Simulation summary

A Zn atom (bonded to 3 O and 1 H; to 3 O without the defect; 1.83 Å from the defect) at interstitial H (charge -1; as H on metal; nearest metals Ga at 1.7 Å, Zn at 1.8 Å, Ga at 3.1 Å, In at 3.4 Å and In at 3.5 Å) in low-density amorphous structure of InGaZnO4 at 4.75 grams per cubic centimetre was studied in LAK on r2SCAN geometries (remark: such values missed their lab check; a learned potential made the glass; usually not the lowest form at this charge; the sign means little, as η is near 1), where its C_Q(⁶⁷Zn) equals 49.9 MHz.